DFT results

PET-MAD-S 1.6 (machine-learned potential) predicts that Cu3ClI2 [Imm2, no. 44] (remark: without LO-TO splitting) has a highest phonon wavenumber at q = 0 (without LO–TO splitting) of 223 cm-1.
r2SCAN+rVV10+SOC gives PbNi2Br6 [P-31m, no. 162] a magnetic moment of 0.44 μB/atom.
SCAN+rVV10 predicts that ZrMo2O8 [P-3m1, no. 164] (at 4.5 gigapascals) has a me* of 0.87 m_0.
HISS gives NiAgPd2In2 [P3m1] a theoretical band gap of 0.00 eV.
rev-vdW-DF2 gives MnSn3O8 [R-3m, no. 166] a strong-absorption onset (α = 10 μm⁻¹) of 2.258 eV, a spectral reflectance at 589 nm of 23.83 %, a real refractive index (589 nm) of 2.850, an absorption index k at 589 nm of 0.381, a real refractive index (193 nm) of 1.564 and an absorption index k at 193 nm of 0.870.
rev-vdW-DF2 predicts that Sn3Pt2S7Se3 [P3m1, no. 156] has a cell volume per atom of 22.1 A^3/atom.
B3LYP gives ordered Hg0.6Zn0.4Se0.2Te0.1S0.7 [Pm, no. 6] (cell parameters taken from Cd6Zn4Se2TeS7) (remark: doubtful) a theoretical band gap of 0.49 eV.
PBEsol predicts that MgCdZn4Se6 [P3m1, no. 156] has an E_f of -0.72 eV per atom.